DFT results

| formula | system | method | remark | result |
|---|---|---|---|---|
| (101)-oriented alpha-cristobalite SiO₂ with a silanol number of 4.9 OH/nm2 (all single silanols) | reaction O-SiH2(NEt2)* + H2 → O-SiH3* + HNEt2 (co-reactant's ligand exchange; following O-H* + SiH2(NEt2)2 → O-SiH2(NEt2)* + HNEt2; the grafted Si is bonded to one O of the surface), periodic cell with a 1.63 nm² cross section | transition-state theory on rev-vdW-DF2//r²SCAN+rVV10 | r2SCAN+rVV10 missed its lab check on barriers; a lower path may exist | log10 of the gas-surface reaction rate per available site (s⁻¹) at a reactant partial pressure of 1 Torr and 100 °C -21.3; log10 of the gas-surface reaction rate per available site (s⁻¹) at a reactant partial pressure of 1 Torr and 200 °C -16.0; log10 of the gas-surface reaction rate per available site (s⁻¹) at a reactant partial pressure of 1 Torr and 300 °C -12.5; log10 of the gas-surface reaction rate per available site (s⁻¹) at a reactant partial pressure of 1 Torr and 400 °C -10.1 |
| slab of Si(110) whose top-layer atoms are each capped with one H | etch step (*Si)(*SiH)2SiBr + HBr(g) → (*SiH)2SiBr2 + *SiH (HBr breaking the Si-Si back bond), periodic slab with a lateral area of 1.25 nm² | transition-state theory on HSE06-D3(BJ)//r²SCAN+rVV10 | r2SCAN+rVV10 missed its lab check on barriers | log10 of the forward rate per vacant site (s⁻¹) from the gas at a reactant partial pressure of 1 Torr and 25 °C -31.5; log10 of the forward rate per vacant site (s⁻¹) from the gas at a reactant partial pressure of 1 Torr and 250 °C -16.5; log10 of the forward rate per vacant site (s⁻¹) from the gas at a reactant partial pressure of 1 Torr and 600 °C -8.5; log10 of the rate constant in s⁻¹ for reaction from the adsorbed state at 25 °C -25.9; log10 of the rate constant in s⁻¹ for reaction from the adsorbed state at 250 °C -9.3; log10 of the rate constant in s⁻¹ for reaction from the adsorbed state at 600 °C -0.5 |